Calculated properties

[a collision-limit estimate on PBE0-D3(BJ)] gas-phase reaction AlFCl2 → AlCl2 + F (remark: not checked against measurements): maximum possible log10 k∞ at 200 °C, k∞ in s⁻¹ = -50.5, maximum possible log10 k∞ at 300 °C, k∞ in s⁻¹ = -38.7, maximum possible log10 k∞ at 400 °C, k∞ in s⁻¹ = -30.4
[a collision-limit estimate on PBE0-D3(BJ)] the gas-phase reaction [AlCl2(OEt)]2 → 2 AlCl2(OEt) (remark: not checked against measurements): maximum possible log10 k∞ at 200 °C, k∞ in s⁻¹ = -11.4, maximum possible log10 k∞ at 300 °C, k∞ in s⁻¹ = -5.7, maximum possible log10 k∞ at 400 °C, k∞ in s⁻¹ = -1.7
[a collision-limit estimate on CCSD(T)//PBE0-D3(BJ)] the gas-phase reaction HfCl4 → HfCl3 + Cl (remark: not checked against measurements): maximum possible log10 k∞ at 200 °C, k∞ in s⁻¹ = -38.0, maximum possible log10 k∞ at 300 °C, k∞ in s⁻¹ = -28.4, maximum possible log10 k∞ at 400 °C, k∞ in s⁻¹ = -21.6
[a collision-limit estimate on PBE0-D3(BJ)] gas-phase reaction VO(NMe2)3 → VO(NMe2)2 + NMe2 (remark: not checked against measurements): maximum possible log10 k∞ at 200 °C, k∞ in s⁻¹ = -9.0, maximum possible log10 k∞ at 300 °C, k∞ in s⁻¹ = -3.9, maximum possible log10 k∞ at 400 °C, k∞ in s⁻¹ = -0.4
[a collision-limit estimate on ωB97M(2)//PBE0-D3(BJ)] the gas-phase reaction NbCl4(OSiMe3) → NbCl4 + OSiMe3 (remark: not checked against measurements): maximum possible log10 k∞ at 200 °C, k∞ in s⁻¹ = -25.0, maximum possible log10 k∞ at 300 °C, k∞ in s⁻¹ = -17.2, maximum possible log10 k∞ at 400 °C, k∞ in s⁻¹ = -11.7
[a collision-limit estimate on ωB97M-V//PBE0-D3(BJ)] the gas-phase reaction WCl5(PMe3) → WCl5 + PMe3 (remark: not checked against measurements; spin-orbit coupling is treated only roughly): maximum possible log10 k∞ at 200 °C, k∞ in s⁻¹ = 2.4, maximum possible log10 k∞ at 300 °C, k∞ in s⁻¹ = 5.2, maximum possible log10 k∞ at 400 °C, k∞ in s⁻¹ = 7.1
[a collision-limit estimate on CCSD(T)//PBE0-D3(BJ)] gas-phase reaction [GaH2Et]2 → 2 GaH2Et (remark: not checked against measurements): maximum possible log10 k∞ at 200 °C, k∞ in s⁻¹ = 7.6, maximum possible log10 k∞ at 300 °C, k∞ in s⁻¹ = 9.8, maximum possible log10 k∞ at 400 °C, k∞ in s⁻¹ = 11.3
[a collision-limit estimate on ωB97M-V//PBE0-D3(BJ)] gas-phase reaction Co(nacnac)3 → Co(nacnac)2 + nacnac, nacnac: N,N'-dimethyl-2,4-pentanediiminato (remark: not checked against measurements; the functionals disagree widely; at the collision or kT/h limit): maximum possible log10 k∞ at 400 °C, k∞ in s⁻¹ = 13.1
[a collision-limit estimate on CCSD(T)//PBE0-D3(BJ)] gas-phase reaction Nb(nPr)F4 → NbF4 + nPr (remark: not checked against measurements): maximum possible log10 k∞ at 200 °C, k∞ in s⁻¹ = -5.1, maximum possible log10 k∞ at 300 °C, k∞ in s⁻¹ = -0.7, maximum possible log10 k∞ at 400 °C, k∞ in s⁻¹ = 2.4
[a collision-limit estimate on ωB97M-V//PBE0-D3(BJ)] the gas-phase reaction [V(OiPr)4]2 → 2 V(OiPr)4 (remark: not checked against measurements; a ground state's spin is unsure): maximum possible log10 k∞ at 200 °C, k∞ in s⁻¹ = 10.9, maximum possible log10 k∞ at 300 °C, k∞ in s⁻¹ = 12.8
[a collision-limit estimate on ωB97M-V//PBE0-D3(BJ)] gas-phase reaction [Al(NCO)3]2 → 2 Al(NCO)3 (remark: not checked against measurements): maximum possible log10 k∞ at 200 °C, k∞ in s⁻¹ = -1.2, maximum possible log10 k∞ at 300 °C, k∞ in s⁻¹ = 2.4, maximum possible log10 k∞ at 400 °C, k∞ in s⁻¹ = 5.0
[a collision-limit estimate on CCSD(T)//PBE0-D3(BJ)] the gas-phase reaction RhCp(chd) → Rh(chd) + Cp, chd: 1,3-cyclohexadiene (remark: not checked against measurements; a structure keeps a stray imaginary mode): maximum possible log10 k∞ at 200 °C, k∞ in s⁻¹ = -31.3, maximum possible log10 k∞ at 300 °C, k∞ in s⁻¹ = -22.2, maximum possible log10 k∞ at 400 °C, k∞ in s⁻¹ = -15.8